DFT results

Formula  System  Method  Remark  ⁵¹V isotropic HFCC [MHz]  Vanadium-51 axial hyperfine parameter b (with A∥ = a + 2b) [MHz]
4H-SiC  F interstitial paired with vanadium on the Si site, 4H polytype, charge -1, spin 1/2, on the hexagonal site of Si, about Cs symmetry, nucleus: V with 1 F at 1.89 Å and 4 C at 1.99 to 2.03 Å, part of the defect and with the most spin  r2SCAN on HSE06 geometries  transition-metal guests' couplings missed their lab check; the orbital term is left out, and may be large  -23.4  -81.0